Calculations on In_Sn in Ag2HgSnS4 (space group Pmn21, No. 31) (1 in 4) with r2SCAN yield an energy of substitution of 0.05 eV. With HSE06, we obtain for Cd substituting for Pd (site 2 of 3) in vysotskite (PdS) (space group P42/m) (1 in 16) an energy of substitution of 0.34 eV. With PBEsol, we obtain for Pt_Ni (5-fold site) in ScNi2Ge3 (space group Fmmm, No. 69) (1 in 8) (remark: doubtful: it relaxed to a cell whose proportions differ from the given one's by over 8%) an energy of substitution of 0.05 eV. Calculations on Cd_Al in L12 Pt3Al (1 in 8) with SOGGA yield an energy of substitution of 2.29 eV. Calculations on Pd_Rh in MgRh2Pt (space group P4/mmm, No. 123) (1 in 16) with MS1 (remark: doubtful: it includes the strain energy of another functional's geometry) yield an energy of substitution of -0.28 eV. Calculations on Li_Ni in Ni2In3 (space group P-3m1, No. 164) (1 in 12) with SOGGA yield an energy of substitution of 0.12 eV. Calculations on I_Te (6-fold site) in Nb3Te4 (space group P63/m, No. 176) (1 in 16) with PET-OMat-S (machine-learned potential) yield an energy of substitution of 0.89 eV. With rVV10, we obtain for Al_V (site 1 of 2) in TaWV2S8 (space group Pmm2, No. 25) (1 in 4) an energy of substitution of 1.86 eV. With r2SCAN, we obtain for Li_Cu (site 1 of 2) in kesterite Cu2ZnSnSe4 (1 in 8) an energy of substitution of -1.85 eV. With rev-vdW-DF2, we obtain for Sn_Ge (4-fold site) in La2Rh4ZnGe3 (space group C222, No. 21) (1 in 9) (remark: doubtful: it includes the strain energy of another functional's geometry) an energy of substitution of 0.46 eV. With LDA, we obtain for Te substituting for P (site 3 of 10) in BaSi7P10 (space group P1) (1 in 20) (remark: doubtful: it includes the strain energy of another functional's geometry) an energy of substitution of 1.14 eV. Calculations on Ni_Cu in CaCuSn (space group P4/nmm, No. 129) (1 in 8) with PBEsol yield an energy of substitution of -0.08 eV. With PBEsol, we obtain for Ni_Rh in ScRhGa5 (space group P4/mmm, No. 123) (1 in 4) an energy of substitution of 0.56 eV. Calculations on Sb_Si (next to 4 Mo, 1 Si and 4 Ti) in Ti2Mo3Si4 (space group P21/c, No. 14) (1 in 16) with LDA (remark: doubtful: it includes the strain energy of another functional's geometry) yield an energy of substitution of 2.05 eV. Calculations on Ta substituting for Pb in rock-salt PbSe (space group Fm-3m) (1 in 16) with MS-PBEl (remark: doubtful: it includes the strain energy of another functional's geometry) yield an energy of substitution of 2.65 eV. With r2SCAN+D3(BJ), we obtain for In_Zn (3-fold site) in MgZn2WO6 (space group R3, No. 146) (1 in 8) an energy of substitution of 0.99 eV. Calculations on Te_Se (site 4 of 4) in Ga3Se2S (space group P3m1, No. 156) (1 in 12) with r2SCAN+rVV10 yield an energy of substitution of 0.75 eV. Calculations on Ba_La (13-fold site) in La6CoTe2 (space group P31m, No. 157) (1 in 18) with PBEsol yield an energy of substitution of 0.47 eV. Calculations on O_S in Sc2InS4 (space group I41/amd, No. 141) (1 in 16) with HSE06 yield an energy of substitution of -2.73 eV. Calculations on Ag_Al in B3 AlSb (1 in 27) with LDA (remark: doubtful: it includes the strain energy of another functional's geometry) yield an energy of substitution of 1.87 eV. With HSE06, we obtain for Te substituting for S (next to 5 Ag) in Ba2LaAg5S6 (space group C2/m) (1 in 12) (remark: doubtful: it includes the strain energy of another functional's geometry) an energy of substitution of 0.40 eV. With r2SCAN+D3(BJ), we obtain for P_S (site 1 of 4) in ordered In0.75Ga0.25Se0.5S0.5 (space group Pm, No. 6) (1 in 8) an energy of substitution of 1.97 eV. Calculations on Pd_Pt (next to 8 Pt and 4 Y) in YCrPt6 (space group P4/mmm, No. 123) (1 in 24) with HSE06 (remark: doubtful: the cells may be in different spin or electronic states, so their differences needn't come from the stated change) yield an energy of substitution of -0.59 eV. With r2SCAN, we obtain for Mg_Na in NaO4I (space group C2/c, No. 15) (1 in 4) an energy of substitution of -0.98 eV. With r2SCAN, we obtain for Pb substituting for Al in Al2C (space group P-3m1) (1 in 18) an energy of substitution of 2.93 eV. With r2SCAN, we obtain for Br_S (3-fold site) in Ag2Cr2SiS6 (space group C2/m, No. 12) (1 in 18) (remark: not the ground state) an energy of substitution of 0.41 eV. Calculations on Se_As in rock-salt InAs (1 in 16) with HSE06 yield an energy of substitution of -1.27 eV. With PBEsol, we obtain for Zr_Y in B2 YIn (1 in 16) an energy of substitution of 0.86 eV. With rSCAN, we obtain for Te_Se (site 2 of 4) in wurtz-kesterite Li2ZnSnSe4 (1 in 16) (remark: doubtful: it includes the strain energy of another functional's geometry) an energy of substitution of 0.66 eV. Calculations on Hg_Na in NaTlO2 (space group P63/mmc, No. 194) (1 in 8) with SevenNet-0 (machine-learned potential) yield an energy of substitution of 2.75 eV. Calculations on Cr_V in tetragonal spinel ZnV2O4 (1 in 8) with r2SCAN (remark: doubtful: the run may have ended in a false, metastable or unconverged electronic or spin state) yield an energy of substitution of 0.17 eV. Calculations on Si substituting for Pt in Pt2Al3 (space group P-3m1) (1 in 18) with r2SCAN (remark: doubtful) yield an energy of substitution of 3.58 eV.